## PbSiC$_{2}$ (space group R3m), on the lattice of GeSiC2
OFR2 results
density of states within about 0.2 eV of the Fermi level: 0.330 states/eV per atom

## SnVTiTaS$_{8}$ (space group P2/m)
r²SCAN+D3(BJ) results
net moment: 0.16 μB per atom